Simulation summary

2H-niobium(IV) sulfide / r²SCAN / formation energy from the elements: -1.21 eV/atom; vs measured: NbS2 (phase not stated): formation enthalpy -356 kJ/mol, or -1.23 eV/atom (298.15 K)
MgVO3 (Cmcm) / r²SCAN / formation energy from the elements: -2.71 eV/atom